Calculated properties

MnPd2As [Fm-3m], (110) face, outermost layer MnPd2As, subsurface MnPd2As by r2SCAN → local moment on the manganese atoms nearest the surface 4.36 Bohr magnetons
La2Co2Ga2C [C2/m], (100) surface, ending in half a plane of C over La by r2SCAN → local moment on the cobalt atoms nearest the surface 1.39 Bohr magnetons
BaCoP2O7 [P-1], (010) face, outermost layer CoO2, subsurface O by r2SCAN+U → local moment on the cobalt atoms nearest the surface 2.58 Bohr magnetons
TiNiIrPt [Pmmm], (111) surface, ending in TiNiIrPt over TiNiIrPt by r2SCAN → local moment on the nickel atoms nearest the surface 0.71 Bohr magnetons
BaPtTaO6 [P312], (11-22) surface, ending in O over 2 O by r2SCAN → local moment on the platinum atoms nearest the surface 0.81 Bohr magnetons
Ca2YIrO6 [P21/c], (10-1) face, outermost layer O, subsurface O, O and Ca by r2SCAN → local moment on the iridium atoms nearest the surface 0.73 Bohr magnetons
Bi2NiCoO6 [P21/c], (10-1) surface, ending in 2 O over O by r2SCAN → local moment on the nickel atoms nearest the surface 0.77 Bohr magnetons
CaFeGaO4 [Cmcm], (001) face, outermost layer half a plane of CaO2, subsurface FeGaO2, CaO2, FeGaO2, CaO2, FeGaO2, CaO2 and FeGaO2 by r2SCAN+U → local moment on the iron atoms nearest the surface 3.77 Bohr magnetons
Ba6Os2ON6 [R-3], (01-12) face, outermost layer half a plane of O, subsurface 2 Ba by r2SCAN → local moment on the osmium atoms nearest the surface 0.18 Bohr magnetons
MnFeF5 [C2/c], (10-2) face, outermost layer F, subsurface MnFeF3 by r2SCAN+U → local moment on the manganese atoms nearest the surface 4.14 Bohr magnetons, local moment on the iron atoms nearest the surface 3.95 Bohr magnetons
CeB2C [R-3m], (0001) face, outermost layer half a plane of Ce, subsurface Ce and B6C3 by r2SCAN → local moment on the cerium atoms nearest the surface 0.98 Bohr magnetons
delafossite cuprous chromite, (11-20) face, outermost layer CuCrO2, subsurface CuCrO2 by r2SCAN+U → local moment on the chromium atoms nearest the surface 2.35 Bohr magnetons